Calculated properties

At the N12 level, KBiF6 (potassium hexafluorobismuthate) (R-3) shows a bulk modulus of 13 GPa.
According to DFT-PBEsol, TeS (P1) has a bulk modulus of 26 GPa.
According to PET-MAD-S 1.6 (machine-learned potential), ordered Hf0.5Zr0.5In3 (P4/mmm) has a bulk modulus of 76 GPa.
At the DFT-HSE06 level, InSr (Cmcm) shows a bulk modulus of 27 GPa.
At the MACE-MPA-0 (machine-learned potential) level, Ti5Au7 (C2/m) shows a bulk modulus of 142 GPa.
According to PET-OMat-S (machine-learned potential), ScPd6Te (P4/mmm) has a bulk modulus of 134 GPa.
According to DFT-r2SCAN, As2In3P (I-4m2) has a bulk modulus of 61 GPa.
According to MACE-MPA-0+D3(BJ) (machine-learned potential), As5Ga6Sb (P3m1) has a bulk modulus of 68 GPa.
At the PET-MAD-S 1.6 (machine-learned potential) level, FIN2Sr4 (R-3m) shows a bulk modulus of 48 GPa.
According to DFT-r2SCAN, Al4As3Ga2P3 (P3m1) has a bulk modulus of 82 GPa.
At the DFT-r2SCAN level, Hf2OsP2Pd (P-4m2) shows a bulk modulus of 172 GPa.
At the MACE-MPA-0 (machine-learned potential) level, Cd4Ni3 (R-3m) shows a bulk modulus of 69 GPa.
According to DFT (LDA), AlCo2Pb2 (P-3m1) has a bulk modulus of 64 GPa.
At the SevenNet-l3i5 (machine-learned potential) level, MnNi3Se2S2 (Cmm2) shows a bulk modulus of 32 GPa.
At the PET-OMat-S (machine-learned potential) level, CsLaSeTe (R3m) shows a bulk modulus of 27 GPa.
According to DFT-r2SCAN, SrCuGe (P63/mmc) has a bulk modulus of 59 GPa.
According to DFT-r2SCAN, CaYCo2Ga (Imm2) has a bulk modulus of 86 GPa.
According to SevenNet-l3i5+D3(BJ) (machine-learned potential), GeMg2Te4 (I-42m) (on the lattice of Mg2SiTe4) has a bulk modulus of 26 GPa.
According to DFT-PBEsol, AuSn (Pm-3m) has a bulk modulus of 92 GPa.
At the PET-OMat-S (machine-learned potential) level, AlC2GeTi4 (P-6m2) shows a bulk modulus of 143 GPa.
According to DFT-r2SCAN, Cd5ZnS4Te2 (P3m1) has a bulk modulus of 53 GPa.
At the MACE-MPA-0 (machine-learned potential) level, Ni7Pd (P-6m2) shows a bulk modulus of 195 GPa.
At the r2SCAN+rVV10 level, AsCoO4 (C2/m) shows a bulk modulus of 92 GPa.
At the DFT-HSE06 level, ScYSe3 (P21/m) shows a bulk modulus of 36 GPa.
At the rVV10 level, NbSnS2Se2 (C2/m) shows a bulk modulus of 37 GPa.
According to SevenNet-l3i5 (machine-learned potential), SrHgS2O8 (R-3) has a bulk modulus of 50 GPa.
According to PET-MAD-S 1.6 (machine-learned potential), AgHfMgTi (P4mm) has a bulk modulus of 77 GPa.
According to MACE-MPA-0 (machine-learned potential), AlCo4GeTi2 (P4/mmm) has a bulk modulus of 185 GPa.
According to DFT-PBEsol, Cl3CsIIn2Tl (Pm) has a bulk modulus of 10 GPa.
At the SevenNet-0 (machine-learned potential) level, Ag2GeS2Se2Zn (Fmm2) shows a bulk modulus of 49 GPa.
According to DFT-PBEsol, CoMnSi2Zr (I-4m2) has a bulk modulus of 186 GPa.
At the PET-OMat-S (machine-learned potential) level, MgCd4S3Se2 (C2/m) shows a bulk modulus of 67 GPa.